DFT results

formula & case & functional & remark & result \\
\hline
H/Si(110) at a coverage of one H on every top-layer Si atom & etch step (*Si)(*SiH)SiF2 + HF(g) → (*Si)SiF3 + *SiH2 (HF breaking the Si-Si chain bond; once the site has reacted with 1 HF), A$_{cell}$ = 1.25 nm² & HSE06-D3(BJ)//r2SCAN+rVV10 & its k-points omit Γ, so the gap may be too wide & theoretical electronic band gap of the thin slab prior to the step, with surface states included 2.49 eV; position of the slab's highest filled level prior to reaction, with the vacuum level set to zero -5.75 eV; LUMO level of the slab before the etch step (E$_{vac}$ = 0) -3.26 eV; theoretical band gap of the thin slab at the transition state, including surface states 2.41 eV; theoretical energy gap E$_{g}$ of the thin slab with its surface states after reaction, before product desorption 2.45 eV \\
α-cristobalite SiO2(101) with 4.9 single silanols per nm² & reaction O-H* + GeMe4 → O-GeMe3* + CH4 (first ligand exchange), 1.63 nm² cell & HSE06-D3(BJ)//r2SCAN+rVV10 & - & theoretical thin-slab band gap with surface states for the starting surface 7.75 eV; ε$_{HOMO}$ of the starting slab relative to the vacuum level -9.20 eV; vacuum-aligned lowest empty level of the slab before the surface reaction -1.45 eV; theoretical thin-slab band gap including surface states at the transition state 5.76 eV; theoretical thin-slab band gap including surface states after the reaction and removal of any gaseous product 6.80 eV; ε$_{HOMO}$ of the product slab relative to the vacuum level after removal of any volatile product -7.91 eV \\
(0001) surface of β-Si$_{3}$N$_{4}$ terminated by NH$_{2}$ (6.0 nm⁻²) and NH (6.0 nm⁻²) & etch step (*N)2(*NH)ZrF + HF(g) + H2O(g) → (*N)2ZrF2···*NH2 + H2O(g) (HF adding across the Zr-N back bond (to *NH), with H2O as the proton's relay; Zr in place of the reacting Si atom; the site also has a dative bond to *NH), A$_{cell}$ = 1.50 nm² & HSE06-D3(BJ)//r2SCAN+rVV10 & - & theoretical electronic band gap of the thin slab prior to the step, with surface states included 4.34 eV; position of the slab's highest filled level prior to reaction, with the vacuum level set to zero -5.15 eV; LUMO level of the slab before the etch step (E$_{vac}$ = 0) -0.80 eV; theoretical thin-slab band gap including surface states after the reaction step and removal of any gaseous product 4.49 eV; position of the slab's highest occupied electronic level after the step and loss of any gaseous product (vacuum level set to zero) -5.35 eV; lowest unoccupied energy level of the slab relative to vacuum after the reaction step and removal of any gaseous product -0.86 eV \\
H-terminated Si$_{0.5}$Ge$_{0.5}$(100)-(2×1) with one H per dimer atom & etch step (*Si)2SiH2 + H(g) → (*Si)SiH3 + *Si• (H• breaking the Si-Si back bond; once the site has reacted with 1 H2), at a site with one Si that starts bonded to H at 1.49, H at 1.49, Si at 2.35 and Si at 2.35 Å, whose 2.35 Å bond breaks, 1.22 nm² cell & r2SCAN+rVV10 & its k-points omit Γ, so the gap may be too wide; one random arrangement of the alloy & theoretical electronic band gap of the thin slab prior to the step, with surface states included 1.76 eV; theoretical energy gap E$_{g}$ of the thin slab with its surface states after reaction, before product desorption 0.85 eV \\
clean Si(001)-2×1, strained by −3.0% in its plane & neutral C atom on Si's site, A$_{cell}$ = 2.22 nm² & HSE06-D3(BJ)//r2SCAN+rVV10 & its k-points omit Γ, so the gap may be too wide & theoretical gap of the thin slab with its surface states (with C in the third atomic layer (between the dimer rows)) 1.06 eV; highest occupied level of the slab (with C in the third atomic layer (between the dimer rows), relative to vacuum) -5.49 eV; lowest unoccupied level of the slab (with C in the third atomic layer (between the dimer rows), relative to vacuum) -4.43 eV; theoretical gap of the thin slab with its surface states (with C in the fourth atomic layer (between the dimer rows)) 1.06 eV; highest occupied level of the slab (with C in the fourth atomic layer (between the dimer rows), relative to vacuum) -5.47 eV; lowest unoccupied level of the slab (with C in the fourth atomic layer (between the dimer rows), relative to vacuum) -4.41 eV \\
clean MgO(100) surface & etch step Br2(g) → Br (on 1 Mg) + Br (on 1 O) (Br2 breaking its Br-Br bond), A$_{cell}$ = 1.41 nm² & HSE06-D3(BJ)//r2SCAN+rVV10 & the product is barely a minimum & theoretical energy gap E$_{g}$ of the thin slab with its surface states after reaction, before product desorption 1.71 eV \\